r2SCAN+rVV10 run on a-GeSe2, reaction Ge-Se + H2O → Ge-OH + H-Se of one molecule with one Ge-Se bond, single typical site: bond length 2.36 Å, Ge under attack with 4 Se neighbors, departing Se with 2 Ge neighbors and a bond angle of 95° (remark: a learned potential made the glass; a higher saddle may lie on the way) finished: zero-point correction to the transition-state energy (relative to the free gas and the empty glass) = -0.06 eV
r2SCAN+rVV10 run on (100) face of MgO with no preadsorbed species, etch step PF3(g) → F (on 2 Mg) + PF2 (on 2 Mg and 1 O), with the surface's Mg-O parted (PF3 breaking its P-F bond), lateral cell size: 1.41 nm² (remark: the saddle covers only a later part of the step; the saddle may be that of another motion) finished: zero-point correction to the transition-state energy (relative to the separated reactants) = 0.02 eV
r2SCAN+rVV10 run on a-GeS2, reaction Ge-S + H2S → Ge-SH + H-S of one molecule with one Ge-S bond, one bond selected for low E_product, r = 2.42 Å, θ(Ge–S–Ge) = 89°, nearest neighbors of attacked Ge: 2 S, of leaving S: 2 Ge (remark: a learned potential made the glass; leaves out any barrier to the bond's final parting) finished: zero-point correction to the transition-state energy (relative to the free gas and the empty glass) = 0.00 eV
r2SCAN+rVV10 run on H-terminated Ge(110) with one H per top-layer Ge atom, etch step (*Ge)(*GeH)2GeI + I(g) → (*GeH)2GeI2 + *Ge• (I• breaking the Ge-Ge back bond), in-plane supercell area: 1.36 nm2 (remark: without the halogen atom's spin-orbit coupling) finished: zero-point correction to the transition-state energy (relative to the separated reactants) = 0.00 eV, zero-point correction to the adsorption energy before reaction = 0.01 eV, zero-point correction to the reaction energy (from the separated reactants to the product) = 0.01 eV
r2SCAN+rVV10 run on Si0.5Ge0.5(100)-(2×1) with one Cl per dimer atom, etch step (*Ge)2SiCl2 + Cl(g) → (*Ge)SiCl3 + *Ge• (Cl• breaking the Si-Ge back bond, from the Si side; once the site has reacted with 1 Cl2), bonded neighbors of one Si in the initial state: Cl (2.03 Å), Cl (2.09 Å), Ge (2.37 Å), Ge (2.43 Å), lateral cell area 1.22 nm² (remark: includes the strain of a crowded layer; one random arrangement of the alloy; the saddle covers only a later part of the step; the saddle may be that of another motion; without the halogen atom's spin-orbit coupling) finished: zero-point correction to the transition-state energy (relative to the separated reactants) = 0.00 eV
r2SCAN+rVV10 run on a-Si2N2O, reaction Si-N + H2S → Si-SH + H-N of one molecule with one Si-N bond, one representative scissile bond of 1.69 Å making angles of 121° and 139° at N, first shells: 3 N and 1 O around the attacked Si, 3 Si around the leaving N (remark: a learned potential made the glass; other bonds change too; the attacked bond doesn't fully break) finished: zero-point correction to the transition-state energy (relative to the free gas and the empty glass) = 0.05 eV, zero-point correction to the reaction energy (from the free gas and the empty glass) = 0.22 eV
r2SCAN+rVV10 run on a-As2Se3, reaction As-Se + H2 → As-H + H-Se of one molecule with one As-Se bond, single typical site: bond length 2.42 Å, As under attack with 3 Se neighbors, departing Se with 2 As neighbors and a bond angle of 91° (remark: a learned potential made the glass; the attacked bond doesn't fully break) finished: zero-point correction to the transition-state energy (relative to the free gas and the empty glass) = 0.01 eV, zero-point correction to the reaction energy (from the free gas and the empty glass) = 0.12 eV
r2SCAN+rVV10 run on hydroxylated rutile SnO2(110), with 4.7 terminal OH and 4.7 bridging OH per nm², reaction O-Ga(NMe2)2* + H2O → O-Ga(NMe2)(OH)* + HNMe2 (co-reactant's ligand exchange; following O-H* + Ga(NMe2)3 → O-Ga(NMe2)2* + HNMe2; the grafted Ga is bonded to one O and one OH of the surface), 1.29 nm² cell (remark: other bonds change too; sensitive to the slab's thickness; the reference surface relaxed to a lower form; the starting surface has a lower form; the surface rearranged as it relaxed) finished: zero-point correction to the transition-state energy (relative to the separated reactants) = -0.08 eV, zero-point correction to the reaction energy (from the separated reactants to the separated products) = -0.01 eV